## triclinic SnTaO$_2$N (P$\bar{1}$)
rev-vdW-DF2 results
theoretical least direct gap: 1.90 eV

## NiAs-type iron monosulfide (P6$_3$/mmc)
hybrid DFT (HSE06) results
theoretical least direct gap: 1.68 eV
observed: FeS (P-62c): band gap 0.1 eV (p-type)